Hf$_{2}$Ti$_{3}$Sn in #69 | r2SCAN meta-GGA | hafnium 5d occupation number per atom 3.1 | mean energy of the filled hafnium 5d states measured from the Fermi level -1.77 eV | titanium 3d occupation number per atom 2.9 | mean energy of the filled titanium 3d states measured from the Fermi level -1.27 eV | tin 5s occupation number per atom 1.3 | mean energy of the filled tin 5s states measured from the Fermi level -8.34 eV
RbTl2ZrI8 in P-1 | r2SCAN+rVV10 | iodine 5p occupation number per atom 5.3 | mean energy of the filled iodine 5p states measured from the Fermi level -2.47 eV
LaScRuGe$_{2}$ in #119 | r2SCAN meta-GGA | ruthenium 4d occupation number per atom 7.5 | mean energy of the filled ruthenium 4d states measured from the Fermi level -1.84 eV | germanium 4s occupation number per atom 1.3 | mean energy of the filled germanium 4s states measured from the Fermi level -8.70 eV | germanium 4p occupation number per atom 3.0 | mean energy of the filled germanium 4p states measured from the Fermi level -2.63 eV
MgNiF$_{4}$ in #109 | r2SCAN+U | nickel 3d occupation number per atom 8.1 | Ni 3d-band center vs. VBM (occupied states) -1.49 eV | fluorine 2p occupation number per atom 5.8 | F 2p-band center vs. VBM (occupied states) -3.02 eV